Calculated properties

Nb3Fe8Al (R3m) by DFT (r2SCAN) -> site-projected magnetic moment of Al -0.10 μB
HfV2Se6 (C2/m) by r2SCAN+rVV10 -> site-projected magnetic moment of V 1.28 μB
Cu$_{6}$MgOF$_{11}$ (P1) by DFT (r2SCAN) -> site-projected magnetic moment of O 0.32 μB
Hf$_{2}$ZrZn$_{9}$ (R$\bar{3}$m) by DFT (r2SCAN) -> site-projected magnetic moment of Hf 0.32 μB, site-projected magnetic moment of Zr 0.25 μB
Ti$_{2}$V$_{2}$Mo$_{3}$ (R$\bar{3}$m) by DFT (r2SCAN) -> site-projected magnetic moment of Ti 0.44 μB, site-projected magnetic moment of V 1.14 μB
Th$_{8}$HfS$_{17}$ (C2/m) by DFT (r2SCAN) -> site-projected magnetic moment of Hf 0.17 μB
Cs$_{3}$Ce$_{3}$YS$_{8}$ (R$\bar{3}$m) by r2SCAN+rVV10 -> site-projected magnetic moment of Ce 0.71 μB
FePt$_{2}$ (P6$_{3}$/mmc) by DFT (r2SCAN) -> site-projected magnetic moment of Fe 3.39 μB
Sc$_{4}$FeAl$_{3}$ (P4/mmm) by DFT (r2SCAN) -> site-projected magnetic moment of Fe 2.25 μB
SrCa7Mn6Fe2O24 (Amm2) by r2SCAN+U -> site-projected magnetic moment of Fe 3.43 μB
C15 PuAl$_{2}$ by DFT (r2SCAN) -> site-projected magnetic moment of Pu 5.23 μB
CaBePu$_{2}$N$_{4}$ (Cmcm) by DFT (r2SCAN) -> site-projected magnetic moment of Pu 3.60 μB